Computed values

When a complex of oxygen-site chlorine and zirconium-site magnesium (Cl_O–Mg_Zr) in monoclinic O2Zr (charge -2, spin 1/2, on the O site with 3 Zr at a mean 2.09 Å, about C1 symmetry, nucleus: Zr with 7 O at 2.04 to 2.30 Å, 5.63 Å from the atom with the most spin) is calculated with r2SCAN on HSE06 geometries (remark: hardly checked against measurements for such a metal; much of the isotropic part may be the PAW potential's error; the isotropic part is numerically unsure by about 3 MHz; the orbital term is left out, and may be large; the isotropic part lacks core polarization; in a test radical the isotropic part was over 25% off the all-electron value), the isotropic ⁹¹Zr hyperfine coupling a is -5.35 MHz.

We ran r2SCAN on HSE06 geometries on a complex of oxygen-site nitrogen and hafnium-site tantalum (N_O–Ta_Hf) in ordered Hf0.5Zr0.5O2 (space group #7) (polar orthorhombic phase, Hf and Zr in alternate (001) planes, charge -1, spin 1/2, on the O site with 2 Hf and 2 Zr at a mean 2.19 Å, about C1 symmetry, nucleus: Zr with 6 O at 2.07 to 2.28 Å and 1 N at 2.09 Å, 3.42 Å from the atom with the most spin) (remark: hardly checked against measurements for such a metal; the isotropic part is numerically unsure by about 3 MHz; the isotropic part lacks core polarization; in a test radical the isotropic part was over 25% off the all-electron value) and found that its isotropic ⁹¹Zr hyperfine coupling a is -4.76 MHz.

We ran r2SCAN on HSE06 geometries on a complex of zirconium-site yttrium and a vacancy on the oxygen sublattice (Y_Zr–V_O) in zircon-type O4SiZr (charge 0, spin 1/2, about Cs symmetry, nucleus: Zr with 7 O at 2.08 to 2.25 Å, 3.14 Å from the atom with the most spin) (remark: this charge is never the stable one; the isotropic part is numerically unsure by about 3 MHz; the isotropic part lacks core polarization; in a test radical the isotropic part was over 25% off the all-electron value) and found that its isotropic ⁹¹Zr hyperfine coupling a is 5.40 MHz.

We ran r2SCAN on HSE06 geometries on a complex of hafnium-site lanthanum and hafnium-site zirconium (La_Hf–Zr_Hf) in m-HfO2 (charge 0, spin 1/2, about C1 symmetry, nucleus: Zr with 7 O at 1.97 to 2.27 Å, part of the defect, 3.89 Å from the atom with the most spin) (remark: the isotropic part is numerically unsure by about 3 MHz; the isotropic part lacks core polarization; in a test radical the isotropic part was over 25% off the all-electron value) and found that its isotropic ⁹¹Zr hyperfine coupling a is 0.19 MHz.